## gas-phase dissociation Sc(allyl)3⁺ → Sc(allyl)2 + allyl⁺
ωB97M-V//ωB97X-D3(BJ) results
remark: not checked against measurements
D(0 K): 3.85 eV

## the gas-phase dissociation Te(OH)(OtBu)⁻ → Te(OH)⁻ + OtBu
ωB97M-V//ωB97X-D3(BJ) results
remark: not checked against measurements
D(0 K): 1.70 eV

## gas-phase dissociation Nb(O)H(OiPr)2⁺ (rearranged) → Nb(O)H(OiPr)⁺ (rearranged) + OiPr
ωB97M-V//ωB97X-D3(BJ) results
remark: not checked against measurements; a ground state's spin is unsure
D(0 K): 5.19 eV

## gas-phase dissociation MgCp(SiMe3)⁻ → MgCp + SiMe3⁻
ωB97M-V//ωB97X-D3(BJ) results
remark: not checked against measurements; the ion is at best metastable
D(0 K): 1.61 eV

## the gas-phase dissociation BMe3(NHMe2)⁺ → BMe2(NHMe2)⁺ + CH3
ωB97M-V//ωB97X-D3(BJ) results
remark: not checked against measurements
D(0 K): 0.11 eV

## gas-phase dissociation PCl2(hmds)⁺ → PCl(hmds) + Cl⁺, hmds: bis(trimethylsilyl)amido
ωB97M-V//ωB97X-D3(BJ) results
remark: not checked against measurements
D(0 K): 8.23 eV

## gas-phase dissociation Pt(MeCp)HMe2⁻ (rearranged) → PtHMe2 + MeCp⁻
ωB97M-V//ωB97X-D3(BJ) results
remark: not checked against measurements
D(0 K): 1.87 eV

## gas-phase dissociation SbCl3(py)⁺ → SbCl2(py)⁺ + Cl, py: pyridine
ωB97M-V//ωB97X-D3(BJ) results
remark: not checked against measurements
D(0 K): 0.77 eV